compound & space group & case & theory & remark & result & experimental value \\
\hline
(010)-oriented orthorhombic Al$_{4}$TaTi surface & Amm2, no. 38 & 5.9 Å film & DFT (PBEsol) & - & nearest-neighbor distance averaged over all atoms 2.739 Å; z$_{max}$ − z$_{min}$ of the slab's atomic positions 4.117 Å; shortest interatomic distance d$_{min}$ 2.675 Å & - \\
cubic ZnLi$_{6}$Cl$_{8}$ & Fm-3m, no. 225 & neutral $\mathrm{Zn_{Li}}$ center, 30-atom cell, from the pure elements & DFT (PBE) & - & defect formation enthalpy ΔH$_{f}$ 3.8 eV & - \\
hexagonal Ru$_{2}$Zr & P6$_{3}$/mmc, no. 194 & - & DFT (PBEsol) & - & cell parameter a 5.115 Å; cell length c 8.483 Å & a = 5.131, c = 8.49 Å (C14) \\
(10-10)-oriented hexagonal gallium(III) nitride surface & - & 5.5 Å film & DFT (PBEsol) & - & calculated VBM–CBM gap 1.9 eV & bulk GaN (wurtzite, P63mc): band gap 3.44 eV (300 K) \\
monoclinic MnNa$_{3}$CAsO$_{7}$ & P2$_{1}$/m, no. 11 & - & optB86b-vdW & doubtful & orientationally averaged effective hole mass (harmonic average) 1.994 m0 & - \\
AgPt3Au2 & C2 & Li substituting for Pt (site 2 of 3), 8.33% Li & DFT (PBEsol) & - & mean density of states in a window of roughly ±0.4 eV centred on E$_{F}$ 0.737 states/eV per atom & - \\
(110)-oriented zinc blende indium(III) phosphide surface & F-43m, no. 216 & 16.9 Å film & DFT (PBE) & - & nearest-neighbor distance averaged over all atoms 2.563 Å; z$_{max}$ − z$_{min}$ of the slab's atomic positions 15.21 Å; shortest interatomic distance d$_{min}$ 2.540 Å & - \\
tetragonal Sc$_{2}$PBr$_{3}$ & P4/mmm, no. 123 & neutral $\mathrm{P_{Br}}$ center (2-fold site), 24-atom cell, from the pure elements & DFT-LDA & - & defect formation enthalpy ΔH$_{f}$ 3.5 eV & - \\